DFT (PBE) gives orthorhombic SnBa (001) (Cmcm, #63) (thickness t = 9.4 Å) a vacuum work function of 2.98 eV.
DFT (PBEsol) gives orthorhombic TiZrSi2 (010) (Pmc2_1, #26) (thickness t = 5.1 Å) a mean NN distance of 2.505 Å, a distance between the top and bottom atomic planes of the slab of 4.201 Å and a smallest interatomic separation of 2.388 Å.
MACE-MPA-0 (machine-learned potential) predicts that monoclinic Al8In2P5Sb2As3 (Cm, #8) has a V/N of 24.0 A^3/atom.
HSE06 hybrid DFT gives neutral antisite selenium on the phosphorus sublattice in a sheet of MnP2GeSe6 (30-atom host supercell) a theoretical maximum gap around the Fermi energy of 1.134 eV, a theoretical occupied-unoccupied gap of 0.436 eV, a total magnetization of the cell of 14 μ_B and a largest local magnetic moment (spin contribution) of 4.304 μ_B.